r2SCAN gives Ca₂Pr₄Zn₃ (I4/mmm, #139) a formation energy from the elements of -0.2 eV atom⁻¹. r2SCAN predicts that YMgTe₂ (P3̄m1, #164) has a current spin polarization (I_maj − I_min)/(I_maj + I_min) of 0.00 %, a lowest Drude plasma frequency in any crystal direction of 1.10 eV, a highest Drude plasma frequency along any direction of 3.94 eV, a ρλ product of 27.3 10⁻¹⁶ Ω m², a resistivity times electron mean free path along the axis where the product is smallest of 19.0 10⁻¹⁶ Ω m² and a highest ρλ among the transport axes of 219.4 10⁻¹⁶ Ω m². r²SCAN+rVV10 gives Cs2AlOHF5 (P21/c) an average volume per atom of 17 Å³ per atom. r2SCAN gives Hf₃C₂Cl₂ (R3̄m, #166) a formation energy from the elements of -1.5 eV atom⁻¹. r²SCAN+rVV10 predicts that RhH₃ (Cmcm, #63) has an average volume per atom of 7 Å³ per atom. r2SCAN gives Ba2NbO4 (I4/mmm) a formation energy from the elements of -3.0 eV atom⁻¹. HSE06 predicts that Sr₂Bi₂O₅ (Pnma, #62) has a calculated direct band gap of 3.27 eV and a calculated fundamental gap including spin–orbit effects of 3.16 eV. HSEsol gives ordered Ge₀.₂₅Si₀.₇₅C (Pmn2₁, #31) a formation energy from the elements of -0.1 eV atom⁻¹.